Calculated properties

1. monoclinic O<sub>2</sub>Zr, pair made of magnesium substituting for zirconium and nitrogen substituting for oxygen, charge +2, spin 1/2, on the O site with 3 Zr at a mean 2.09 Å, about C1 symmetry, nucleus: Zr with 7 O at 2.09 to 2.28 Å, 3.31 Å from the atom with the most spin: HSE06 quadrupole coupling eQVzz/h of ⁹¹Zr -45.1 MHz, field-gradient asymmetry η 0.47, net spin on the atom (in its Voronoi cell) 0.011 electrons, net s spin on the atom (in its PAW sphere) 0.002 electrons, net p spin on the atom (in its PAW sphere) 0.001 electrons, net d spin on the atom (in its PAW sphere) 0.006 electrons